Computed values

At the r2SCAN level, interstitial F next to interstitial H in bixbyite In2O3 (Ia-3) (charge 0) (remark: such values missed their lab check, which had only other elements) shows an initial-state In 3d binding-energy shift from the perfect crystal (one atom 1.6 Å from the defect's centre) of -0.06 eV, an initial-state In 3d binding-energy shift from the perfect crystal (one atom 2.4 Å from the defect's centre) of 0.18 eV, an initial-state In 3d binding-energy shift from the perfect crystal (one atom 2.8 Å from the defect's centre) of 0.17 eV, an initial-state In 3d binding-energy shift from the perfect crystal (one atom 2.9 Å from the defect's centre) of 0.02 eV, an initial-state In 3d binding-energy shift from the perfect crystal (one atom 4.0 Å from the defect's centre) of -0.02 eV and an initial-state In 3d binding-energy shift from the perfect crystal (one atom 4.1 Å from the defect's centre) of 0.06 eV.